Relaxed structures from a DFT study of a Si vacancy near the interface of pseudomorphic Ge on Si(001)

They can include metastable forms and reference structures, such as a clean host or a free molecule. Learned potentials proposed many of the starting structures, and made any amorphous part.

A periodic cell (Ge120Si119, charge -3, net moment 1 μB), relaxed in r2SCAN:
239
Lattice="12.174 0 0 0 12.174 0 0 0 33.8162" pbc="T T T"
Ge 7.874 0.599 0.677
Ge 11.536 1.817 0.69
Ge 3.011 3.033 0.691
Ge 6.656 4.244 0.686
Ge 10.32 5.465 0.693
Ge 1.802 6.688 0.692
Ge 5.443 7.89 0.677
Ge 9.088 9.123 0.676
Ge 0.576 10.341 0.688
Ge 4.227 11.556 0.689
Ge 4.842 9.724 2.148
Ge 8.492 10.95 2.15
Ge 3.63 1.21 2.16
Ge 7.279 2.423 2.155
Ge 10.935 3.643 2.161
Ge 2.413 4.862 2.16
Ge 6.062 6.076 2.156
Ge 9.713 7.301 2.151
Ge 1.195 8.518 2.157
Ge 12.15 12.168 2.16
Ge 1.806 0.604 3.621
Ge 5.458 1.819 3.621
Ge 9.108 3.034 3.618
Ge 0.589 4.256 3.622
Ge 4.241 5.473 3.622
Ge 7.893 6.687 3.615
Ge 11.543 7.909 3.615
Ge 3.023 9.126 3.619
Ge 6.671 10.337 3.613
Ge 10.322 11.559 3.615
Ge 9.726 1.212 5.083
Ge 1.207 2.433 5.086
Ge 4.859 3.649 5.086
Ge 8.511 4.865 5.081
Ge 12.162 6.087 5.083
Ge 3.64 7.303 5.085
Ge 7.292 8.516 5.081
Ge 10.944 9.737 5.081
Ge 2.424 10.954 5.086
Ge 6.074 12.166 5.081
Ge 7.903 0.604 6.547
Ge 11.556 1.823 6.548
Ge 6.689 4.259 6.548
Ge 10.339 5.476 6.547
Ge 1.817 6.695 6.549
Ge 5.47 7.911 6.549
Ge 9.121 9.127 6.546
Ge 0.599 10.346 6.548
Ge 3.036 3.042 6.55
Ge 4.253 11.563 6.55
Ge 0.001 0.001 8.014
Ge 3.654 1.219 8.015
Ge 7.305 2.434 8.013
Ge 10.958 3.653 8.014
Ge 2.437 4.872 8.015
Ge 6.088 6.088 8.014
Ge 9.739 7.305 8.013
Ge 1.217 8.524 8.015
Ge 4.871 9.74 8.016
Ge 8.523 10.956 8.013
Ge 1.83 0.611 9.479
Ge 5.482 1.83 9.48
Ge 9.134 3.046 9.477
Ge 0.614 4.262 9.478
Ge 4.266 5.481 9.48
Ge 7.917 6.698 9.479
Ge 11.568 7.914 9.478
Ge 3.047 9.133 9.479
Ge 6.7 10.351 9.48
Ge 10.351 11.567 9.477
Ge 6.102 0.008 10.946
Ge 9.752 1.223 10.943
Ge 1.232 2.44 10.945
Ge 4.884 3.659 10.947
Ge 8.535 4.875 10.944
Ge 0.014 6.091 10.944
Ge 3.665 7.31 10.946
Ge 7.316 8.527 10.944
Ge 10.969 9.744 10.942
Ge 2.449 10.963 10.945
Ge 7.93 0.62 12.412
Ge 11.581 1.832 12.407
Ge 3.061 3.049 12.412
Ge 6.713 4.27 12.412
Ge 10.365 5.483 12.408
Ge 1.843 6.699 12.41
Ge 5.494 7.921 12.412
Ge 9.146 9.137 12.407
Ge 0.624 10.353 12.407
Ge 4.279 11.574 12.41
Ge 0.025 0.008 13.872
Ge 3.683 1.227 13.878
Ge 7.334 2.449 13.88
Ge 10.982 3.66 13.873
Ge 2.462 4.877 13.878
Ge 6.112 6.099 13.878
Ge 9.764 7.313 13.871
Ge 1.242 8.53 13.871
Ge 4.897 9.752 13.875
Ge 8.547 10.967 13.871
Ge 1.855 0.618 15.333
Ge 5.513 1.836 15.343
Ge 9.163 3.062 15.345
Ge 0.636 4.268 15.336
Ge 4.292 5.485 15.342
Ge 7.943 6.71 15.337
Ge 11.591 7.923 15.333
Ge 3.07 9.143 15.331
Ge 6.727 10.363 15.338
Ge 10.375 11.576 15.333
Ge 6.131 0.013 16.816
Ge 9.778 1.23 16.804
Ge 1.255 2.445 16.805
Ge 4.918 3.663 16.817
Ge 8.562 4.896 16.816
Ge 0.03 6.098 16.801
Ge 3.685 7.321 16.8
Ge 7.349 8.541 16.806
Ge 10.994 9.754 16.802
Ge 2.469 10.969 16.803
Si 7.965 0.62 18.227
Si 11.604 1.838 18.213
Si 3.086 3.052 18.212
Si 6.752 4.268 18.231
Si 10.386 5.513 18.23
Si 1.856 6.712 18.202
Si 5.519 7.929 18.2
Si 9.177 9.155 18.222
Si 0.643 10.367 18.212
Si 4.298 11.578 18.21
Si 0.045 0.018 19.579
Si 3.693 1.226 19.575
Si 7.38 2.441 19.599
Si 10.99 3.669 19.563
Si 2.47 4.886 19.554
Si 6.131 6.11 19.562
Si 9.801 7.353 19.602
Si 1.252 8.537 19.565
Si 4.914 9.75 19.561
Si 8.592 10.978 19.596
Si 1.868 0.625 20.946
Si 5.533 1.831 20.93
Si 0.641 4.278 20.91
Si 4.3 5.493 20.913
Si 7.956 6.722 20.93
Si 3.081 9.143 20.913
Si 6.745 10.363 20.922
Si 9.22 3.026 20.985
Si 11.624 7.995 20.991
Si 10.418 11.595 20.985
Si 6.162 0.009 22.294
Si 1.226 2.465 22.286
Si 4.897 3.663 22.272
Si 8.554 4.882 22.277
Si 0.028 6.104 22.271
Si 3.685 7.315 22.275
Si 7.367 8.554 22.299
Si 2.48 10.95 22.289
Si 9.909 1.233 22.41
Si 11.103 9.847 22.416
Si 3.072 3.024 23.613
Si 6.717 4.262 23.626
Si 10.367 5.498 23.631
Si 1.851 6.693 23.631
Si 5.514 7.936 23.633
Si 4.304 11.596 23.616
Si 7.996 0.619 23.653
Si 9.203 9.191 23.661
Si 11.786 1.746 23.85
Si 0.759 10.554 23.854
Si 3.367 1.113 24.96
Si 7.238 2.408 24.987
Si 10.947 3.651 24.959
Si 2.417 4.841 24.971
Si 6.088 6.087 24.979
Si 9.761 7.326 24.988
Si 1.259 8.536 24.965
Si 4.905 9.766 24.985
Si 8.695 11.025 25.053
Si 0.917 0.306 25.655
Si 5.311 1.761 26.256
Si 9.1 3.02 26.324
Si 0.572 4.25 26.344
Si 4.244 5.46 26.322
Si 7.917 6.699 26.33
Si 11.588 7.944 26.338
Si 3.058 9.135 26.35
Si 6.767 10.377 26.322
Si 10.639 11.673 26.348
Si 1.072 2.232 27.456
Si 2.22 11.039 27.459
Si 4.802 3.595 27.649
Si 9.701 1.19 27.692
Si 8.491 4.85 27.676
Si 12.154 6.093 27.678
Si 3.638 7.288 27.678
Si 7.288 8.524 27.683
Si 10.932 9.762 27.696
Si 6.009 12.167 27.656
Si 2.902 2.939 28.893
Si 4.097 11.553 28.899
Si 7.843 0.603 29.015
Si 11.525 1.836 29.02
Si 6.639 4.232 29.01
Si 10.32 5.47 29.034
Si 1.803 6.682 29.038
Si 5.451 7.904 29.032
Si 9.109 9.123 29.037
Si 0.605 10.321 29.023
Si 3.587 1.191 30.325
Si 2.381 4.791 30.318
Si 4.785 9.76 30.325
Si 7.26 2.423 30.387
Si 10.924 3.643 30.396
Si 6.049 6.064 30.379
Si 9.705 7.293 30.396
Si 1.191 8.508 30.399
Si 8.472 10.955 30.379
Si 12.137 12.161 30.363
Si 1.786 0.594 31.73
Si 5.413 1.808 31.713
Si 9.091 3.036 31.748
Si 0.579 4.249 31.744
Si 4.204 5.433 31.707
Si 7.874 6.676 31.747
Si 3.015 9.117 31.746
Si 6.625 10.345 31.711
Si 10.312 11.56 31.734
Si 11.535 7.9 31.755
Si 9.707 1.207 33.099
Si 1.188 2.419 33.097
Si 4.828 3.631 33.087
Si 8.486 4.857 33.109
Si 12.149 6.074 33.107
Si 3.619 7.273 33.079
Si 7.254 8.518 33.078
Si 10.919 9.734 33.097
Si 2.401 10.948 33.096
Si 6.04 12.166 33.083

A periodic cell (Ge120Si119, charge -3, net moment 1 μB), relaxed in r2SCAN:
239
Lattice="12.174 0 0 0 12.174 0 0 0 33.8162" pbc="T T T"
Ge 7.921 0.583 0.692
Ge 11.574 1.799 0.693
Ge 3.059 3.012 0.682
Ge 6.709 4.232 0.688
Ge 10.36 5.447 0.689
Ge 1.834 6.661 0.683
Ge 5.482 7.879 0.681
Ge 9.14 9.104 0.695
Ge 0.616 10.32 0.692
Ge 4.267 11.539 0.689
Ge 3.658 1.192 2.16
Ge 7.311 2.41 2.162
Ge 10.965 3.626 2.163
Ge 2.446 4.84 2.155
Ge 6.096 6.061 2.156
Ge 9.749 7.276 2.158
Ge 1.225 8.491 2.155
Ge 4.873 9.71 2.154
Ge 8.527 10.932 2.162
Ge 0.006 12.148 2.162
Ge 1.829 0.594 3.623
Ge 5.481 1.811 3.622
Ge 9.134 3.03 3.623
Ge 0.617 4.245 3.621
Ge 4.267 5.463 3.619
Ge 7.918 6.681 3.62
Ge 11.571 7.896 3.621
Ge 3.046 9.114 3.619
Ge 6.696 10.331 3.619
Ge 10.35 11.551 3.624
Ge 9.741 1.205 5.088
Ge 1.22 2.422 5.088
Ge 4.872 3.64 5.086
Ge 8.524 4.858 5.087
Ge 0.005 6.073 5.086
Ge 3.656 7.291 5.085
Ge 7.307 8.509 5.085
Ge 10.959 9.725 5.085
Ge 2.437 10.942 5.085
Ge 6.088 12.159 5.085
Ge 7.911 0.606 6.551
Ge 11.564 1.824 6.553
Ge 3.043 3.041 6.552
Ge 6.695 4.258 6.551
Ge 10.348 5.476 6.55
Ge 1.827 6.693 6.55
Ge 5.479 7.91 6.551
Ge 9.13 9.128 6.55
Ge 0.608 10.345 6.551
Ge 4.259 11.562 6.551
Ge 12.172 0 8.018
Ge 3.65 1.217 8.018
Ge 7.301 2.435 8.018
Ge 10.953 3.652 8.018
Ge 2.432 4.869 8.018
Ge 6.085 6.086 8.017
Ge 9.737 7.304 8.016
Ge 1.216 8.521 8.016
Ge 4.869 9.74 8.018
Ge 8.521 10.957 8.017
Ge 1.82 0.621 9.482
Ge 5.473 1.837 9.482
Ge 9.123 3.055 9.483
Ge 0.601 4.273 9.482
Ge 4.255 5.488 9.481
Ge 7.908 6.706 9.481
Ge 11.56 7.924 9.479
Ge 3.039 9.14 9.479
Ge 6.692 10.361 9.482
Ge 10.343 11.577 9.482
Ge 6.084 0.016 10.95
Ge 9.733 1.232 10.95
Ge 1.208 2.45 10.948
Ge 4.861 3.665 10.949
Ge 8.513 4.883 10.95
Ge 12.162 6.101 10.948
Ge 3.645 7.316 10.945
Ge 7.299 8.535 10.946
Ge 10.951 9.752 10.946
Ge 2.429 10.969 10.945
Ge 7.907 0.636 12.418
Ge 11.555 1.853 12.417
Ge 3.031 3.069 12.413
Ge 6.684 4.283 12.415
Ge 10.334 5.504 12.417
Ge 1.814 6.718 12.408
Ge 5.469 7.935 12.409
Ge 9.123 9.153 12.411
Ge 0.601 10.371 12.41
Ge 4.253 11.586 12.409
Ge 12.165 0.025 13.875
Ge 3.64 1.241 13.871
Ge 7.3 2.466 13.886
Ge 10.947 3.684 13.884
Ge 2.42 4.899 13.878
Ge 6.072 6.113 13.878
Ge 9.722 7.332 13.884
Ge 1.207 8.546 13.873
Ge 4.86 9.761 13.874
Ge 8.515 10.98 13.877
Ge 1.814 0.641 15.337
Ge 5.463 1.856 15.332
Ge 0.596 4.304 15.348
Ge 4.241 5.522 15.34
Ge 7.888 6.734 15.348
Ge 11.553 7.949 15.338
Ge 3.03 9.165 15.335
Ge 6.686 10.375 15.335
Ge 10.338 11.6 15.338
Ge 9.121 3.093 15.354
Ge 6.07 0.028 16.796
Ge 9.731 1.257 16.807
Ge 1.205 2.47 16.804
Ge 4.855 3.69 16.791
Ge 8.518 4.929 16.83
Ge 12.165 6.137 16.821
Ge 3.627 7.349 16.816
Ge 7.27 8.557 16.825
Ge 10.945 9.775 16.807
Ge 2.415 10.988 16.806
Si 7.895 0.642 18.197
Si 11.557 1.867 18.218
Si 3.034 3.088 18.204
Si 6.673 4.305 18.204
Si 10.346 5.559 18.248
Si 1.804 6.767 18.241
Si 5.43 7.973 18.245
Si 9.115 9.163 18.207
Si 0.591 10.393 18.222
Si 4.246 11.598 18.206
Si 3.639 1.254 19.549
Si 7.291 2.474 19.548
Si 8.503 10.987 19.546
Si 12.159 0.042 19.583
Si 10.952 3.707 19.567
Si 2.421 4.918 19.559
Si 6.063 6.128 19.567
Si 9.761 7.4 19.63
Si 1.19 8.593 19.622
Si 4.79 9.796 19.625
Si 1.834 0.652 20.927
Si 5.469 1.856 20.91
Si 9.119 3.071 20.907
Si 0.601 4.334 20.931
Si 4.231 5.538 20.936
Si 7.903 6.726 20.916
Si 6.68 10.373 20.908
Si 10.317 11.579 20.922
Si 11.559 8.088 21.058
Si 2.939 9.276 21.051
Si 9.757 1.249 22.25
Si 6.092 0.023 22.266
Si 1.185 2.477 22.256
Si 4.848 3.684 22.27
Si 8.521 4.89 22.265
Si 12.165 6.168 22.293
Si 3.594 7.375 22.296
Si 7.284 8.539 22.269
Si 11.029 9.97 22.497
Si 2.232 11.103 22.492
Si 7.941 0.588 23.608
Si 11.665 1.541 23.599
Si 3.018 3.077 23.621
Si 6.696 4.259 23.616
Si 10.375 5.409 23.626
Si 5.457 7.934 23.625
Si 9.128 9.119 23.603
Si 4.251 11.603 23.598
Si 1.762 6.864 23.687
Si 0.3 11.267 24.297
Si 11.018 3.484 24.898
Si 3.651 1.228 24.981
Si 7.323 2.413 24.959
Si 2.405 4.939 24.957
Si 6.083 6.088 24.967
Si 9.762 7.271 24.964
Si 1.113 8.809 24.983
Si 4.837 9.759 24.975
Si 8.527 10.918 24.985
Si 1.752 0.38 26.091
Si 10.545 11.418 26.093
Si 5.496 1.807 26.316
Si 9.186 2.973 26.288
Si 0.616 4.18 26.291
Si 4.259 5.458 26.32
Si 7.932 6.663 26.314
Si 11.596 7.87 26.328
Si 3.022 9.099 26.334
Si 6.687 10.324 26.318
Si 9.842 1.072 27.533
Si 1.224 2.262 27.529
Si 8.549 4.809 27.648
Si 4.878 3.621 27.667
Si 0.005 6.013 27.653
Si 3.661 7.276 27.677
Si 7.311 8.491 27.674
Si 10.947 9.695 27.656
Si 2.463 10.943 27.662
Si 6.101 12.148 27.676
Si 7.991 0.55 28.958
Si 11.591 1.755 28.961
Si 3.021 2.949 28.955
Si 6.718 4.218 29.015
Si 10.36 5.428 29.023
Si 1.829 6.641 29.016
Si 5.49 7.873 29.034
Si 9.141 9.093 29.032
Si 0.621 10.306 29
Si 4.277 11.533 29.036
Si 7.349 2.374 30.345
Si 10.976 3.581 30.349
Si 2.436 4.791 30.343
Si 3.666 1.183 30.381
Si 6.107 6.042 30.384
Si 9.747 7.259 30.383
Si 1.223 8.48 30.37
Si 4.884 9.704 30.391
Si 8.535 10.922 30.381
Si 0.015 12.128 30.366
Si 1.835 0.571 31.739
Si 5.509 1.788 31.722
Si 9.153 2.998 31.73
Si 0.616 4.21 31.726
Si 4.264 5.42 31.719
Si 11.576 7.876 31.742
Si 3.049 9.089 31.74
Si 6.71 10.317 31.75
Si 10.364 11.531 31.74
Si 7.926 6.656 31.753
Si 9.751 1.18 33.101
Si 1.228 2.396 33.098
Si 4.892 3.611 33.088
Si 8.54 4.825 33.096
Si 0.011 6.042 33.088
Si 3.659 7.254 33.083
Si 7.318 8.489 33.103
Si 10.966 9.704 33.099
Si 2.442 10.919 33.098
Si 6.096 12.144 33.1

A periodic cell (Ge120Si119, charge -2), relaxed in r2SCAN:
239
Lattice="12.174 0 0 0 12.174 0 0 0 33.8162" pbc="T T T"
Ge 7.906 0.639 0.688
Ge 11.557 1.858 0.69
Ge 3.032 3.074 0.694
Ge 6.691 4.298 0.68
Ge 10.338 5.517 0.681
Ge 1.812 6.732 0.687
Ge 5.464 7.947 0.686
Ge 9.113 9.166 0.679
Ge 0.598 10.379 0.692
Ge 4.251 11.595 0.691
Ge 12.166 0.03 2.159
Ge 3.645 1.245 2.159
Ge 7.298 2.468 2.151
Ge 10.947 3.686 2.152
Ge 2.423 4.901 2.156
Ge 6.075 6.116 2.153
Ge 9.725 7.338 2.151
Ge 1.207 8.551 2.16
Ge 4.861 9.768 2.16
Ge 8.514 10.986 2.157
Ge 1.822 0.628 3.621
Ge 5.476 1.848 3.617
Ge 9.126 3.065 3.616
Ge 0.6 4.283 3.618
Ge 4.253 5.498 3.617
Ge 7.905 6.716 3.616
Ge 11.554 7.934 3.617
Ge 3.037 9.149 3.621
Ge 6.691 10.368 3.62
Ge 10.343 11.585 3.62
Ge 6.084 0.019 5.083
Ge 9.734 1.236 5.083
Ge 1.212 2.453 5.083
Ge 4.864 3.669 5.083
Ge 8.515 4.887 5.082
Ge 12.166 6.106 5.083
Ge 3.647 7.321 5.084
Ge 7.3 8.539 5.085
Ge 10.952 9.757 5.086
Ge 2.43 10.973 5.086
Ge 7.912 0.617 6.549
Ge 11.564 1.834 6.548
Ge 3.041 3.051 6.548
Ge 6.693 4.268 6.548
Ge 10.344 5.486 6.548
Ge 1.823 6.703 6.547
Ge 5.476 7.92 6.549
Ge 9.129 9.137 6.549
Ge 0.608 10.355 6.55
Ge 4.261 11.573 6.548
Ge 12.173 0.004 8.015
Ge 3.65 1.221 8.014
Ge 7.302 2.439 8.014
Ge 10.955 3.657 8.012
Ge 2.434 4.874 8.013
Ge 6.086 6.092 8.014
Ge 9.739 7.309 8.015
Ge 1.218 8.526 8.015
Ge 4.87 9.744 8.015
Ge 8.521 10.961 8.015
Ge 1.828 0.602 9.48
Ge 5.479 1.819 9.479
Ge 9.132 3.039 9.477
Ge 0.611 4.255 9.477
Ge 4.263 5.473 9.478
Ge 7.915 6.691 9.478
Ge 11.571 7.906 9.479
Ge 3.047 9.124 9.481
Ge 6.699 10.342 9.479
Ge 10.351 11.559 9.48
Ge 9.741 1.21 10.942
Ge 1.219 2.427 10.943
Ge 4.871 3.644 10.943
Ge 8.525 4.862 10.942
Ge 0.008 6.077 10.945
Ge 3.658 7.296 10.947
Ge 7.309 8.514 10.946
Ge 10.962 9.729 10.945
Ge 2.437 10.947 10.947
Ge 6.087 12.163 10.947
Ge 7.918 0.593 12.406
Ge 11.57 1.808 12.406
Ge 3.048 3.026 12.408
Ge 6.701 4.244 12.405
Ge 10.356 5.461 12.405
Ge 1.838 6.674 12.414
Ge 5.487 7.896 12.412
Ge 9.14 9.11 12.409
Ge 0.616 10.326 12.413
Ge 4.264 11.544 12.414
Ge 3.656 1.199 13.874
Ge 7.311 2.417 13.871
Ge 10.964 3.633 13.87
Ge 2.45 4.846 13.882
Ge 6.099 6.065 13.875
Ge 9.751 7.28 13.875
Ge 1.224 8.495 13.881
Ge 4.871 9.713 13.882
Ge 8.531 10.938 13.868
Ge 0.006 12.153 13.872
Ge 1.833 0.578 15.335
Ge 5.485 1.804 15.332
Ge 9.142 3.013 15.332
Ge 0.618 4.229 15.335
Ge 4.284 5.445 15.346
Ge 7.931 6.657 15.337
Ge 11.575 7.875 15.346
Ge 6.708 10.323 15.329
Ge 10.356 11.537 15.334
Ge 3.05 9.086 15.351
Ge 9.755 1.19 16.802
Ge 1.226 2.404 16.803
Ge 4.902 3.621 16.823
Ge 8.544 4.83 16.812
Ge 0.007 6.041 16.817
Ge 3.653 7.25 16.826
Ge 7.316 8.489 16.788
Ge 10.966 9.708 16.801
Ge 2.439 10.922 16.803
Ge 6.1 12.151 16.792
Si 7.925 0.58 18.203
Si 11.58 1.786 18.219
Si 3.056 3.015 18.204
Si 6.742 4.205 18.243
Si 10.367 5.412 18.237
Si 1.825 6.62 18.244
Si 5.499 7.874 18.201
Si 9.137 9.091 18.201
Si 0.614 10.312 18.214
Si 4.276 11.536 18.194
Si 3.668 1.191 19.543
Si 4.881 9.705 19.546
Si 8.531 10.924 19.545
Si 7.383 2.381 19.623
Si 10.982 3.585 19.619
Si 2.411 4.779 19.626
Si 6.109 6.05 19.564
Si 9.75 7.26 19.556
Si 1.219 8.472 19.564
Si 0.012 12.137 19.579
Si 1.855 0.6 20.919
Si 5.492 1.805 20.905
Si 4.269 5.452 20.913
Si 7.941 6.64 20.933
Si 11.571 7.844 20.928
Si 3.052 9.107 20.904
Si 6.703 10.322 20.907
Si 10.338 11.525 20.923
Si 9.235 2.902 21.05
Si 0.614 4.091 21.053
Si 2.414 10.93 22.247
Si 4.887 3.638 22.265
Si 8.577 4.803 22.293
Si 0.007 6.01 22.29
Si 3.65 7.288 22.262
Si 7.324 8.493 22.267
Si 10.987 9.701 22.253
Si 6.08 12.155 22.263
Si 9.94 1.072 22.489
Si 1.142 2.209 22.492
Si 7.92 0.575 23.595
Si 3.042 3.059 23.6
Si 6.714 4.244 23.622
Si 1.797 6.769 23.623
Si 5.475 7.919 23.613
Si 9.155 9.101 23.618
Si 0.506 10.639 23.596
Si 4.23 11.59 23.605
Si 10.41 5.313 23.684
Si 11.871 0.912 24.294
Si 1.153 8.694 24.896
Si 3.644 1.26 24.982
Si 7.333 2.418 24.973
Si 11.058 3.368 24.983
Si 2.409 4.907 24.961
Si 6.088 6.089 24.965
Si 9.767 7.239 24.955
Si 4.85 9.764 24.956
Si 8.521 10.95 24.978
Si 1.626 0.761 26.091
Si 10.419 11.799 26.09
Si 5.484 1.853 26.315
Si 9.149 3.079 26.332
Si 0.577 4.307 26.327
Si 4.24 5.515 26.311
Si 7.913 6.72 26.317
Si 11.556 7.998 26.289
Si 2.987 9.206 26.285
Si 6.676 10.371 26.313
Si 10.949 9.916 27.528
Si 2.329 11.105 27.531
Si 3.623 7.368 27.645
Si 6.071 0.03 27.674
Si 9.708 1.236 27.66
Si 1.225 2.483 27.655
Si 4.861 3.687 27.671
Si 8.511 4.902 27.674
Si 12.166 6.164 27.65
Si 7.294 8.557 27.665
Si 7.895 0.644 29.035
Si 11.551 1.872 28.999
Si 3.032 3.084 29.031
Si 6.682 4.304 29.032
Si 10.344 5.537 29.014
Si 1.812 6.749 29.022
Si 5.455 7.96 29.013
Si 9.151 9.229 28.953
Si 0.582 10.423 28.96
Si 4.181 11.628 28.956
Si 9.737 7.387 30.34
Si 1.197 8.596 30.347
Si 4.823 9.804 30.342
Si 12.158 0.049 30.365
Si 3.638 1.256 30.38
Si 7.288 2.474 30.389
Si 10.949 3.697 30.369
Si 2.425 4.918 30.381
Si 6.065 6.136 30.382
Si 8.507 10.994 30.38
Si 1.809 0.647 31.738
Si 5.463 1.86 31.748
Si 9.123 3.089 31.738
Si 0.597 4.303 31.74
Si 7.909 6.758 31.716
Si 11.556 7.968 31.724
Si 3.02 9.18 31.728
Si 6.663 10.39 31.719
Si 10.338 11.607 31.737
Si 4.246 5.522 31.751
Si 6.076 0.033 33.099
Si 9.73 1.258 33.097
Si 1.206 2.473 33.098
Si 4.854 3.689 33.102
Si 8.513 4.923 33.082
Si 12.161 6.135 33.087
Si 3.633 7.352 33.095
Si 7.279 8.566 33.086
Si 10.945 9.781 33.097
Si 2.421 10.997 33.1
